ordered SnTe0.25Se0.25S0.5 (space group P2/m, no. 10)
functional: r2SCAN+rVV10
remark: has imaginary modes
most imaginary phonon frequency: -80 cm-1

Sr2YNbO6 (space group P21/c), at 300 K
functional: r²SCAN
frequency below which heat is carried in 100 nm grains (50%): 75 cm-1
frequency below which heat is carried in 100 nm grains (90%): 230 cm-1

VO2 (vanadium(IV) oxide) (space group C2/m, no. 12)
functional: r2SCAN+U
rms displacement along one axis at 298 K (V): 0.060 Å
rms displacement along one axis at 298 K (O): 0.078 Å

CsYMo2O8 (space group P2/c), holes
functional: r2SCAN with spin–orbit coupling
Seebeck coefficient at 900 K (doping 1e+18 per cm³): 823 μV/K
Seebeck coefficient at 900 K (doping 1e+19 per cm³): 625 μV/K
Seebeck coefficient at 900 K (doping 1e+20 per cm³): 426 μV/K
Seebeck coefficient at 900 K (doping 1e+21 per cm³): 226 μV/K

AgCr3O8 (space group C2/m, no. 12), evaluated at temperature T = 600 K
functional: r2SCAN+U
median speed (heat carriers along the best direction): 2.0 km/s
median lifetime (heat carriers along the best direction): 0.72 ps

Y2InSbO7 (space group Imma)
functional: HSE
electronic permittivity: 3.83
refractive index: 1.96
birefringence: 0.007
reflectance below the gap: 0.105
electronic polarisability: 16.4 Å³ per formula unit

Rb4MgCdPb2 (space group C2/m), at 300 K
functional: r²SCAN
lattice thermal conductivity within one 100 nm grain (a): 0.37 W/(m K)
lattice thermal conductivity within one 100 nm grain (b): 0.38 W/(m K)
lattice thermal conductivity within one 100 nm grain (c): 0.50 W/(m K)

Ca4YO(BO3)3 (calcium yttrium oxoborate) (space group Cm, no. 8)
functional: r²SCAN
isochoric specific heat at 298 K: 0.697 J/(g K)